First-principles data

Ba3Au2Sn4 (C2/m) by DFT-r2SCAN → density of states at the Fermi energy including spin-orbit interaction 0.51 per eV per atom
praseodymium rhenium carbide Pr2ReC2 (Pnma) by DFT-r2SCAN → density of states at the Fermi energy including spin-orbit interaction 0.38 per eV per atom
intermetallic WCo (R-3m) by DFT-r2SCAN → density of states at the Fermi energy including spin-orbit interaction 0.74 per eV per atom, cohesive energy with SOC 6.01 eV/atom
Fe4GaSb12 (Im-3) by DFT-r2SCAN → density of states at the Fermi energy including spin-orbit interaction 0.25 per eV per atom
intermetallic TaPd2Pt4 (C2/m) by DFT-r2SCAN → density of states at the Fermi energy including spin-orbit interaction 0.71 per eV per atom
intermetallic FeAu (P4/mmm) by DFT-r2SCAN → density of states at the Fermi energy including spin-orbit interaction 0.56 per eV per atom
intermetallic La3Ag2Sn (Cmmm) by DFT-r2SCAN → density of states at the Fermi energy including spin-orbit interaction 0.83 per eV per atom
intermetallic FeRh6Pt5 (Immm) by DFT-r2SCAN → density of states at the Fermi energy including spin-orbit interaction 1.20 per eV per atom, cohesive energy with SOC 5.24 eV/atom